Calculations on LaNb3WO12 (space group Pm) (temperature: 1200) with PET-MAD, by classical dynamics at 300 K yield an α$_L$(300 K) from MD with a universal MLIP of 2.9 ppm/K.